[vdW-DF3-opt1] MgNaKTe2 (space group I-4m2): me* = 0.20 m₀